Simulation summary

When YMo2N5 (space group Cmce) is calculated with r²SCAN, the magnetization M is 0.00 μ_B/atom.
We ran r²SCAN on AlSi3N5 (space group Pna21, No. 33) and found that its magnetization M is 0.00 μ_B/atom.
When Ni2N3O3F7 (space group Cm) is calculated with r2SCAN+rVV10, the magnetization M is 0.00 μ_B/atom.
We ran r2SCAN+rVV10 on Rh2WO7 (space group P21, No. 4) (remark: the magnetic order is undecided) and found that its magnetization M is 0.16 μ_B/atom.
When CaTi5Ag (space group P21/m, No. 11) is calculated with r²SCAN, the magnetization M is 0.00 μ_B/atom.
We ran r²SCAN on Co3CuBeSi3 (space group R3, No. 146) and found that its magnetization M is 0.00 μ_B/atom.
When Sr3MgGeP4 (space group P-42m, No. 111) is calculated with r²SCAN, the magnetization M is 0.00 μ_B/atom.
When BaY2TiO6 (space group Cmcm, No. 63) is calculated with r²SCAN, the magnetization M is 0.00 μ_B/atom.
When Sc4Si3 (space group P21/c, No. 14) is calculated with r²SCAN (remark: the magnetic order is undecided), the magnetization M is 0.13 μ_B/atom.
When Fe4C (space group P6122, No. 178) is calculated with r²SCAN, the magnetization M is 1.96 μ_B/atom.
When Cr3Mn3In2 (space group P4/mmm, No. 123) is calculated with r²SCAN, the magnetization M is 0.01 μ_B/atom.
We ran r2SCAN+U+rVV10 on TiW2O7 (space group Pbam, No. 55) and found that its magnetization M is 0.00 μ_B/atom.